Calculated properties

- ordered Hf0.75Zr0.25S0.75Se1.25 in P3m1, +3.6% equibiaxial strain in (0001): HSE06@PBE calculated energy band gap 1.35 eV
- SnGe in F-43m, +1% uniaxial strain along [111]: DFT-PBE a-axis lattice constant 6.227 Å, D_calc 5.265 g/cm3, mean nearest-neighbour (NN) spacing 2.694 Å, shortest bond length from Sn to its first coordination sphere 2.694 Å, largest Sn–ligand distance in the first coordination shell 2.704 Å, mean transverse strain ε_trans -0.205 %
- TiCoCuO4 in Imma, -0.5% equibiaxial strain in (001): PET-OMAD-S (machine-learned potential) ΔE vs. the undeformed cell 0.353 meV per atom, half-trace of the in-plane stress tensor (compression negative) -1.129 GPa
- CoPtGeSi in P21/m: DFT-PBE D_calc 10.34 g/cm3, mean nearest-neighbour (NN) spacing 2.366 Å, a-axis lattice constant 5.316 Å, lattice parameter b 3.514 Å, lattice parameter c 6.103 Å, β (conventional cell) 90.41 deg
- ordered Si0.125Ge0.875 in P3m1: DFT (LDA) (remark: doubtful: the gap is so narrow that the bands may be crossed or inverted) calculated energy band gap 0.05 eV
- CdAuPr in P63/mmc: PET-OMat-S (machine-learned potential) lowest optical-branch frequency at the BZ center (negative for an imaginary mode) 34.26 cm^-1
- PdCo in P4/mmm, ferromagnetic configuration: DFT (r2SCAN) magnetic moment 1.19 μ_B/atom [expt.: PdCo (phase not stated): saturation moment per atom 1.16 μB]
- Al6WTi in C2/m: PET-OMat-S (machine-learned potential) Hill-averaged shear modulus G_H 89.50 GPa, E_VRH 216.2 GPa, Poisson's ratio (Voigt–Reuss–Hill average) 0.208, longitudinal wave velocity of the polycrystalline aggregate 6.766 km/s, transverse sound velocity v_t of the polycrystalline aggregate 4.108 km/s, θ_D from elastic constants 543.1 K